When monoclinic Ge1 O5 Sc2 in P21/c, #14 is calculated with Boltzmann equation in r2SCAN, the share of the lattice thermal conductivity that is tunnelling between modes at 300 K by the Boltzmann equation in r2SCAN is 41.65 %, the ratio of the best direction's lattice thermal conductivity to the worst's at 300 K by the Boltzmann equation in r2SCAN is 1.14, the lattice thermal conductivity in its worst direction at 300 K by the Boltzmann equation in r2SCAN is 1.95 W/(m K), the mean width of the phonons, as a share of their frequency, at 300 K by the Boltzmann equation in r2SCAN is 5.52 % and the mean lattice thermal conductivity in r2SCAN at 300 K is 2.12 W/(m K).

We ran r2SCAN on tetragonal Gd1 Ru1 Sb2 in P4/nmm, #129 and found that its volume is 23 Å³ per atom.

When orthorhombic Co2 Ge1 in Pnma, #62 is calculated with r2SCAN, the bulk modulus is 201 GPa.

When cubic B1 Hf1 Rh3 in Pm-3m, #221 is calculated with r2SCAN, the density is 12.05 g/cm³, the energy above competing phases is 48 meV/atom, the cohesive energy is 6.59 eV/atom and the states at Fermi level is 0.02 per eV per atom.

We ran HSE06 on orthorhombic Ba1 Ca1 Mg1 P2 in Cmc21, #36 and found that its magnetic moment is 0.0 μB per atom.

We ran r2SCAN+DMFT at 600 K with no U on the anions, paramagnetic, at long wavelengths on rhombohedral As2 Ba1 Ni2 O8 in R-3, #148 and found that its long-wave refractive index by DMFT is 1.88.

We ran Meep, on r2SCAN on monoclinic Ag2 O3 Te1 in P21/c, #14 (gap: own, wavelength: 365, pitch: 164, height: 292) and found that its efficiency of a flat lens's zone at 365 nm is 13.5 %.

When orthorhombic ordered CdTe0.75Se0.25 in Pmm2, #25 is calculated with a photodiode's simulation (drift-diffusion, with HSE06's gap and AMSET on r2SCAN's bands), the photodiode bandwidth is 14.45 GHz, the bandwidth-efficiency product is 14.45 GHz, the saturation current density is 1042.6 A/cm² and the quantum efficiency at 670 nm is 100 %.

When Y3Cu2 in P4/mbm (spin-orbit: if heavy) is calculated with isotropic Eliashberg theory in r2SCAN, the superconducting temperature by isotropic Eliashberg theory in r2SCAN, with any correction for spin-orbit coupling is 1.0 K.

When trigonal Ca1 Ge2 Li1 Ni2 in P-3m1, #164 is calculated with r2SCAN, the formation energy is -0.5 eV per atom.

When γ-Nb4N3 (gap: HSE06, wavelength: 248, period: 100, width: 30, height: 150) is calculated with PBEsol, with independent particles, the film's refractive index n at 248 nm is 1.96 and the film's extinction coefficient k at 248 nm is 2.02.

We ran r2SCAN on monoclinic Ga1 Ge2 Na1 O6 in C2/c, #15 and found that its formation energy is -2.0 eV per atom.

We ran r2SCAN on tetragonal Ge4 Hf4 Sc1 Ta1 in P4/m, #83 and found that its highest vibration at Γ, without the longitudinal shift is 291 cm⁻¹, its lowest optical vibration is 88 cm⁻¹ and its frequency of Sc in step with its own copies is 238 cm⁻¹.

In the lab, Zn2SiO4 (willemite, R-3) shows a density of 3.9 g/cm³. When Zn2SiO4 in I-42d is calculated with r2SCAN+rVV10, the density is 4.71 g/cm³, the energy above competing phases is -19 meV/atom and the cohesive energy is 5.08 eV/atom.

When orthorhombic Ru1 Sb1 in Pnma, #62 is calculated with r2SCAN, the density is 10.00 g/cm³, the energy above competing phases is 65 meV/atom, the cohesive energy is 4.57 eV/atom and the states at Fermi level is 0.94 per eV per atom.

When monoclinic Ge1 Pd1 Te4 in P2/m, #10 is calculated with the Boltzmann equation for a metal (on r2SCAN's electron-phonon coupling, with PBEsol's spin-orbit correction), the mean free path of electrons at 300 K in r2SCAN, with any correction for spin-orbit coupling is 5.3 nm, the phonon-limited resistivity at 300 K in r2SCAN, with any correction for spin-orbit coupling is 31.64 μΩ cm, the resistivity at 300 K of a square wire 8 nm wide in r2SCAN, with any correction for spin-orbit coupling is 45.4 μΩ cm, the Drude lifetime of the electrons at 300 K in r2SCAN, with any correction for spin-orbit coupling is 6.1 fs, the ratio of the highest to the lowest resistivity by direction is 1.33 and the phonon-limited resistivity at 300 K along the best direction is 26.58 μΩ cm.

We ran r2SCAN+rVV10 on tetragonal Ca1 Ge1 Pt3 in P4mm, #99 and found that its theoretical band gap is 0.0 eV.

When a (211)-oriented surface of cubic Er3 N1 Tl1 in Pm-3m, #221 is calculated with r2SCAN, the work function is 3.0 eV.

We ran r2SCAN on LuPdIn in P-62m and found that its bulk modulus is 102 GPa.

When rhombohedral Al1 Ge1 P1 in R3m, #160 (temperature: 300) is calculated with HSE06, the lattice thermal conductivity in its best direction at 300 K by the Boltzmann equation in HSE06 is 54.62 W/(m K), the mean lattice thermal conductivity with one isotope of each element at 300 K by the Boltzmann equation in HSE06 is 49.35 W/(m K), the share of the heat-carrying phonons' scattering that is by four-phonon collisions at 300 K by the Boltzmann equation in HSE06 is 6.5 %, the free path beyond which half of the heat is carried at 300 K by the Boltzmann equation in HSE06 is 173.5 nm, the lattice thermal conductivity along a at 300 K by the Boltzmann equation in HSE06 is 54.62 W/(m K) and the lattice thermal conductivity along b at 300 K by the Boltzmann equation in HSE06 is 54.62 W/(m K).

We ran r2SCAN+rVV10 on a (21-32)-oriented surface of hexagonal Cs3 O1 in P63/mcm, #193 and found that its surface energy is 0.1 J/m².

We ran HSE06 on tetragonal ordered Cd0.5Zn0.5Te in I-42d, #122 and found that its theoretical band gap is 1.9 eV.

When a (100)-oriented surface of tetragonal Se1 Si1 Y2 in I41/amd, #141 is calculated with r2SCAN, the surface energy is 0.7 J/m².

When SrCdZn2S4 in I-42m is calculated with r2SCAN, the density is 3.89 g/cm³, the energy above competing phases is 163 meV/atom and the cohesive energy is 3.34 eV/atom.

When cubic As1 Ca1 Sc3 Se3 in Pm-3m, #221 is calculated with r2SCAN, the shear modulus is 53 GPa and the Young's modulus is 130 GPa.

We ran r2SCAN on rhombohedral ordered Mg0.75Cd0.25Rh in R-3m, #166 and found that its volume is 15 Å³ per atom.

We ran r2SCAN on cubic B6 Fe21 W2 in Fm-3m, #225 and found that its largest atomic moment is 3.11 μB, its magnetisation is 1.78 T, its size of the spin polarisation at Fermi level is 2 % and its lead of parallel spins over the best other order is 49 meV per magnetic atom.

When enargite-type Cu3PSe4 is calculated with r2SCAN+rVV10, the bulk modulus is 76 GPa.

Measurements on O2 Sn1 (P42/mnm) find a band gap of 3.6 eV (n-type). We ran HSE06 on trigonal O2 Sn1 in P3121, #152 and found that its theoretical least direct gap is 3.47 eV.

We ran rev-vdW-DF2 on tetragonal La1 N4 P1 Zn2 in I-42m, #121 and found that its formation energy is -0.8 eV per atom.

We ran r2SCAN on a (023)-oriented surface of orthorhombic Hf3 In1 O1 in Cmcm, #63 and found that its surface energy is 1.6 J/m².

When monoclinic C1 O2 Pm3 in C2/c, #15 is calculated with r2SCAN (remark: 4f moments left out), the magnetic moment is 0.0 μB per atom.